Computed values

fcc Al was studied in DFT-PBE, where its transverse elastic wave velocity in the polycrystal equals 3.200 km s⁻¹ and its Debye temperature derived from elastic moduli equals 420.5 K. In experiments on it, the transverse speed of sound is 3.13 km/s (polycrystal, commercial purity foil, ultrasonic velocity) and the Debye temperature is 390 K (fcc, calorimetric, approximate).
SnGe2SiO8 (Pmmn) was studied in MACE-MPA-0 (machine-learned potential), where its transverse elastic wave velocity in the polycrystal equals 4.616 km s⁻¹ and its Debye temperature derived from elastic moduli equals 709.0 K.
Within DFT-PBE, CdMgO3Zn (Imm2, orthorhombic) is found to have a transverse elastic wave velocity in the polycrystal of 2.538 km s⁻¹ and a Debye temperature derived from elastic moduli of 355.7 K.
cubic InN was studied in GFN1-xTB (tight binding), where its transverse elastic wave velocity in the polycrystal equals 2.232 km s⁻¹ and its Debye temperature derived from elastic moduli equals 287.4 K. As measured, InN (P63mc) has a Debye temperature of 660 K (calorimetric, fit over narrow temperature range, heat capacity Debye fit).